DFT results

Formula; Space group; System; Theory; Remark; Surface energy σ [J m-2]; experiment
MnSe2(0 0 1) surface; #205; film 5.8 angstroms in thickness; PET-OMat-S (machine-learned potential); not the ground state; 0.4; -
In2NP; P3m1; (11-20) surface, 5.8 Å film; r²SCAN; -; 0.7; -
Al2CS(11-20) surface; #156; film 6.9 angstroms in thickness; LDA; doubtful: it includes the strain energy of another functional's geometry; 1.3; -
B2 CoAl(1 1 0) surface; -; film 9.9 angstroms in thickness; LDA; -; 2.5; -
Fe3PtNi2(1 0 0) surface; #65; film 7.3 angstroms in thickness; LDA; doubtful: it includes the strain energy of another functional's geometry; 3.2; -
BaPSe3(0 1 0) surface; #14; film 8.1 angstroms in thickness; PBE; -; 0.4; -
CaMnSi; P4/nmm; (100) surface, 5.9 Å film; PBE; -; 1.2; -
Ti; P6/mmm; (0001) surface, 9.3 Å film; MEAM (force field); -; 1.9; Ti (P63/mmc): mean surface energy 1.7 J/m²
Al2PAs(11-20) surface; #156; film 9.8 angstroms in thickness; PBE; doubtful: it includes the strain energy of another functional's geometry; 0.7; -
HfTa2C3(1 1 0) surface; #139; film 9.0 angstroms in thickness; PBEsol; -; 1.7; -
T′-phase La2CuO4(1 0 0) surface; -; film 9.9 angstroms in thickness; r²SCAN; doubtful: it includes the strain energy of another functional's geometry; 1.1; -
γ-LiAlO2(0 0 1) surface; -; film 6.3 angstroms in thickness; MACE-MPA-0 (machine-learned potential); -; 1.5; -
SnO2(0001) surface; #154; film 10.4 angstroms in thickness; PBEsol; -; 0.6; -
TaNb3O8(0 1 0) surface; #65; film 3.5 angstroms in thickness; PBEsol; -; 1.4; -
In2Hf2O7(0 1 0) surface; #12; film 13.5 angstroms in thickness; PBEsol; -; 0.9; -
K2MgMnF6(1 1 0) surface; #12; film 6.2 angstroms in thickness; PBE; doubtful: the cells may differ in a second way, such as a distortion that only some of them made, so their differences needn't come from the stated change; 0.3; -
HfZrO4(1 1 0) surface; #88; film 7.1 angstroms in thickness; PBE; doubtful: it includes the strain energy of another functional's geometry; 1.0; -
rock salt HfC(0 0 1) surface; -; film 4.6 angstroms in thickness; PBE; -; 1.8; HfC (phase not stated): mean surface energy 2.13 J/m² (1723 K, multiphase equilibrium)
GaAlN2; P3m1; (11-20) surface, 7.9 Å film; PBEsol; -; 2.1; -
SiC; Cm; (010) surface, 4.2 Å film; MACE-MPA-0 (machine-learned potential); -; 1.3; SiC (hexagonal, P63mc): mean surface energy 3 J/m²
Ti3Mo4(1 1 0) surface; #12; film 12.7 angstroms in thickness; PET-OMat-S (machine-learned potential); -; 2.4; -
TaVH(0 1 0) surface; #8; film 6.4 angstroms in thickness; PET-OMAD-S (machine-learned potential); -; 2.6; -
chalcopyrite CuInS2(1 1 0) surface; #122; film 5.8 angstroms in thickness; PBEsol; -; 0.5; -
monoclinic In2Ge2O7(1 1 0) surface; -; film 5.3 angstroms in thickness; PBEsol; doubtful: it includes the strain energy of another functional's geometry; 1.1; -